Simulation summary

## chalcopyrite CuGaTe2 (I-42d)
GGA-PBE results
mean atomic volume: 28.2 Å³/atom